Calculated properties

compound; space group; experiment; functional; remark; formation enthalpy [eV atom⁻¹]
Sr-Pd compound SrPd; R-3m; -; PET-MAD-S 1.6 (machine-learned potential); -; -0.52
Ba2AgAu4Bi3; P-4m2; -; PET-OMAD-S (machine-learned potential); -; -0.45
CdAlGaSe2Te2; C2; -; DFT (PBEsol); -; -0.51
Sc2TiRh3; Cmmm; -; MACE-MPA-0 (machine-learned potential); -; -0.93
aluminium selenide (Al2Se3); R-3c; Al2Se3 (phase not stated): formation enthalpy = -135.5 kcal/mol (298 K, combustion microbomb calorimetry); rSCAN; doubtful: it includes the strain energy of another functional's geometry; -0.93
Ca-Ru-Zn compound CaRuZn; Imma; -; N12; -; -0.09
Ta-Fe-In compound TaFe2In; Fm-3m; -; RPA@r2SCAN; -; -0.02
CN2Nb2Ta2; Imm2; -; DFT (PBEsol); -; -0.97
W5GeSi4; P4/mmm; -; HSE06 hybrid DFT; doubtful: it includes the strain energy of another functional's geometry; 0.29
Ag-Cu-Al compound AgCuAl6; Fm-3m; -; HSE06 hybrid DFT; -; 0.02
CN4Ta3V2; P-6m2; -; DFT-LDA; doubtful: it includes the strain energy of another functional's geometry; -1.26
Be2BiGe2P3; C2; -; optB86b-vdW; -; -0.11